Compound, Space group, Method, Result
Ba3Se2Cl2, R-3m, HSE, calculated energy band gap 3.6 eV
monoclinic MnNbBr4Cl2, C2, r2SCAN+U+rVV10, crystal density 4.01 g/cc; energy above the lowest-energy combination of other phases 45 meV/atom